DFT results

Formula, Space group, System, Theory, Remark, Result
scandium niobate, "Pnc2, #30", Sc vacancy (V(Sc)), HSE, -, transition level above valence band (+3/+2) 0.43 eV; transition level below conduction band (+3/+2) 4.49 eV
skutterudite iridium triarsenide, -, substitutional Se impurity at the As site (Se(As)), HSE, further charges may be stable, transition level above valence band (+1/-1) 0.18 eV; transition level below conduction band (+1/-1) 0.57 eV
TaPtGa, "F-43m, #216", Ga vacancy (V(Ga)), HSE, further charges may be stable, transition level above valence band (+1/0) 0.66 eV; transition level below conduction band (+1/0) 0.97 eV; transition level above valence band (0/-1) 0.78 eV; transition level below conduction band (0/-1) 0.85 eV; transition level above valence band (-1/-2) 0.98 eV; transition level below conduction band (-1/-2) 0.65 eV
Ba2CaAl2As4, "C2/m, #12", Ca vacancy (V(Ca)), HSE, further charges may be stable, transition level above valence band (+2/0) 0.18 eV; transition level below conduction band (+2/0) 0.66 eV; transition level above valence band (0/-2) 0.52 eV; transition level below conduction band (0/-2) 0.32 eV
α-yttrium fluorosulfide, "P4/nmm, #129", S antisite on the F site (S(F)), DD-RSH-CAM, -, transition level above valence band (+1/-1) 1.30 eV; transition level below conduction band (+1/-1) 1.47 eV
CuBS2, "I-42d, #122", B self-interstitial (B(i)), r2SCAN with HSE06 band edges, further charges may be stable, transition level above valence band (+1/-1) 1.67 eV; transition level below conduction band (+1/-1) 1.09 eV
chalcopyrite CuInS2, I-42d, In on S's site, HSE, -, transition level above valence band (+1/0) 0.92 eV; transition level below conduction band (+1/0) 0.28 eV
Zn4B6O13, "I-43m, #217", B vacancy (V(B)), HSE, further charges may be stable, transition level above valence band (0/-1) 2.38 eV; transition level above valence band (-1/-3) 3.30 eV; transition level below conduction band (-1/-3) 2.18 eV